{"compound": "Ru(0001) (clean surface)", "system": "reaction [C6H13S]* + HfCl4 → Cl* + [C6H13S]HfCl3 at a full inhibitor layer of hexanethiol (bound by HexSH → C6H13S* + ½ H2; 5.7 per nm²), 1.57 nm² cell", "method": "optB88-vdW//r²SCAN+rVV10", "remark": "not checked against measurements; the separated products may be too high", "reaction energy including product desorption, relative to the separated reactants [eV]": 2.08}
{"compound": "the reaction MoH2(cyclo[C(CH2CH2)CHCHCHCH])(EtCp)* → MoH2(EtCp)* + cyclo[C(CH2CH2)CHCHCHCH]* on Mo(110)", "method": "r²SCAN+rVV10//rev-vdW-DF2", "remark": "this method puts whole depositions too far uphill", "ΔrE for separately adsorbed species [eV]": -0.57}
{"compound": "decomposition of surface-bound HCOOH to surface-bound HCOO and H on Rh(111) with 4.0 coadsorbed CH₃C per nm²", "system": "1.01 nm² cell", "method": "optB88-vdW//rev-vdW-DF2", "remark": "not checked against measurements", "ΔrE for separately adsorbed species [eV]": -0.64}
{"compound": "amorphous SiO2 with 4.1 OH per nm², carrying the product of O-H* + Ru(EtCp)(dmpd) → O-Ru(EtCp)* + Hdmpd", "system": "reaction Ru(EtCp)* + H2 → RuH(EtCp)* + H* (with that H on an atom that held the fragment), 1.45 nm² cell", "method": "optB88-vdW//r²SCAN+rVV10", "remark": "not checked against measurements; one patch of a glass that a learned potential made; the precursor's own reaction is doubtful; the product is barely a minimum; the reference surface isn't in its lowest form; the reference surface relaxed to a lower form; the slab has a lower form", "E(adsorbed products) − E(separated reactants) [eV]": 0.55}